Crystal & Space group & System & Functional & Remark & Result \\
\hline
orthorhombic LaInO$_3$(100) slab & Pnma & - & band alignment (HSE06, as a correction to r2SCAN+rVV10) & about 0.4 eV less on a face of like energy & limiting barrier from CdTe by HSE06 0.97 eV; barrier for holes from CdTe by HSE06 at the most stable face 0.97 eV \\
CuAlTeSe & Cc & (010) surface & band alignment (HSE06, as a correction to r2SCAN+rVV10) & - & limiting barrier from CdTe by HSE06 0.01 eV; barrier for holes from CdTe by HSE06 at the most stable face 0.01 eV; barrier for electrons from CdTe by HSE06 at the most stable face 0.64 eV \\